## HfPt7 in I4/mmm, (100) surface, 7.9 Å film
r²SCAN results
surface energy: 2.2 J/m²